First-principles data

When CaGeTe$_2$ [P1] is calculated with PBE0, the computed bandgap is 1.99 eV. We ran HSE06 on Ba$_3$MoO$_6$ [C2/m] (ε$_{biax}$ = +2% in the (010) plane, all other strains zero) and found that its computed bandgap is 3.27 eV. We ran HSE06 on Ca$_2$Au$_3$Si [Pmm2] (at the lattice parameters of Sr$_2$Au$_3$Si) and found that its computed bandgap is 0.00 eV. When ScIn$_3$GaN$_5$ [R3m] (biaxially strained by -1.5% in the (0001) plane) is calculated with HSE06, the computed bandgap is 1.47 eV.